Computed values

Q: What does DFT (r2SCAN) give for NiAl (CsCl prototype), Σ5 (210)[001] symmetric tilt GB, P on Al site (Al substitutional site, 1.9 Å off the boundary plane, 1 solute/0.73 nm²) (remark: not checked against measurements)?
A: The segregation energy from a substitutional site in bulk NiAl (negative if bound) is -0.35 eV.